Simulation summary

[HSE06 on r2SCAN geometries] amorphous form of Ga2O3, O atom (bonded to 3 Ga; 3.43 Å from the defect) at an O vacancy (charge +2; the missing O was bonded to 3 Ga; nearest metals Ga at 1.7 Å, Ga at 2.0 Å, Ga at 2.8 Å, Ga at 3.3 Å and Ga at 3.3 Å) (remark: such values missed their lab check; a learned potential made the glass; includes a lasting rearrangement of the glass): nuclear quadrupole coupling constant C_Q of ¹⁷O = 5.67 MHz
[RPBE on r2SCAN geometries] tantalum carbide (TaC) in Fm-3m, vacancy-assisted osmium migration, substitutional on the C site, paired with V_C (remark: not checked against measurements; activation energies built on it missed their lab check): Em (3D) = 2.43 eV, energy of the highest solute–vacancy exchange transition state above the lowest-energy solute–vacancy pair = 1.21 eV
[r2SCAN+rVV10] SnSSe(S-Sn-Se)/ZrS2 in AbC AbC stacking, SnSSe on top and its atoms listed from the bottom, stacking listed bottom to top, anions in uppercase, layers strained to a common in-plane lattice constant (remark: not checked against measurements): theoretical band gap = 1.2 eV
[DFT-r2SCAN] diniobium nitride (Nb2N) in P-31m, C_{i} diffusion, C on a N site with the N atom pushed out at rest, highest saddle for 3D diffusion, C coordinated by 4 Nb, host N displaced from lattice sites (remark: rough, from a coarse k-mesh): defect relaxation volume = 7.4 Å³
[PBEsol on HSE06 geometries] 3C-silicon carbide, carbon on the silicon site paired with a missing silicon atom, 3C phase, -1 charge state, spin-3/2 state, near-Cs symmetry: summed spin population Σρ(C) = 2.78 electrons, summed spin population Σρ(Si) = 0.22 electrons
[r2SCAN with HSE06 band edges] HZO (HfZrO4) in Cmmm, platinum at the hafnium position (remark: a charge may not be stable): ZPL position for hole capture by a center of charge -1 = 3.24 eV, lattice relaxation energy for hole capture by the -1 charge state = 1.39 eV, average phonon energy for hole capture in charge state -1 = 55 meV, lower limit of the Huang-Rhys parameter for hole capture at q = -1 = 25.1, classical barrier for nonradiative hole capture in charge state -1 = 0.62 eV, FWHM at 300 K of the luminescence from hole capture by a centre of charge -1 = 0.73 eV
[r2SCAN+rVV10] Al(111) with no preadsorbed species, band of the umbrella of CH3 bonded to N (mixed with the antisymmetric deformation of CH3 bonded to N; 9 modes per cell) at the reacting site after the step Hf(NMe2)4 → Hf(NMe2)3* + NMe2*, cell area 1.1 nm² (remark: not checked against measurements; the product may have lower forms): integrated IR absorption intensity per cell, polarised along the surface normal = 3.7 km/mol
[HSE06 ΔSCF on r2SCAN+rVV10 geometries] hydroxylated wurtzite ZnO(0001) (5.6 bridging OH/nm²), C atom (in CH3Ga; bonded to 3 H and Ga) of the adsorbed product of the step O-H* + O-GaMe2* → (O)2GaMe* + CH4 (earlier: GaMe3 binds at O-H and loses Me as CH4), surface concentration Γ = 0.92 nm⁻² (remark: not checked against measurements; the slab has an unscreened polarization field; the product may have lower forms): C 1s core-level shift (CLS) referenced to C with 3 H and one Ga as bonded neighbors in the free TMGa molecule = -2.26 eV
[PBEsol on HSE06 geometries] zinc-blende GaAs in F-43m, interstitial W, charge +2, spin 1, about C3v symmetry, nucleus: As with 4 Ga at 2.46 to 2.55 Å and 1 W at 2.85 Å, 2.85 Å from the atom with the most spin, mean of 3 alike (remark: the isotropic part lacks core polarization; in a test radical the isotropic part was over 25% off the all-electron value): isotropic part of the ⁷⁵As hyperfine interaction = -2.37 MHz, ⁷⁵As dipolar hyperfine coupling A_dip (A∥ = A_iso + 2A_dip) = 6.13 MHz
[r2SCAN+rVV10] H/Si(111) at 1 ML coverage (one H atop each surface Si), band of the bend of SiH bonded to three Si (8 modes per cell) at the reacting site after the step Si-H* + SiMe3(NMe2) → Si-SiMe3* + HNMe2, cell area 1.2 nm² (remark: the product may have lower forms): ω_harm (lowest mode of the band) = 619 1/cm, highest harmonic normal-mode frequency within the band = 661 1/cm
[r2SCAN+rVV10] low-quartz SiO2 (0001) surface covered with geminal silanols at 9.7 OH groups per nm², etch step (*O)SiF3 + CH3F(g) → *OCH3 + SiF4(g) (CH3F breaking the last Si-O back bond; once the site has reacted with 1 HF), 1.44 nm² surface cell (remark: other bonds change too): ΔZPE‡ (relative to the adsorbed state) = 0.01 eV, zero-point energy difference, transition state minus isolated reactants = 0.04 eV, ZPE contribution to the overall reaction energy (reactants and products both separated) = 0.04 eV
[r2SCAN+rVV10] bare (111)-oriented copper surface, C atom (bonded to 3 H and O; one of 4 alike) of intact adsorbed Ge(OMe)4, surface concentration Γ = 1.14 nm⁻² (remark: at best metastable, as a reacted form is lower): minimum C–H bond length = 1.09 Å, distance from C to its farthest bonded H neighbor = 1.10 Å, bonded C–O distance = 1.42 Å, z coordinate relative to the highest non-hydrogen atom of the slab without adsorbate = 4.9 Å